* the gas-phase abstraction Hf(N(CH3)2)4 + CH3 → Hf(CH3NCH2)(N(CH3)2)3 + CH4: PBE0-D3(BJ)//ωB97X-D3(BJ) (remark: the same calculation in ωB97M-V missed its lab check on activation energies) enthalpy barrier at 298 K with respect to the free reactants on the doublet potential energy surface 15.7 kJ mol⁻¹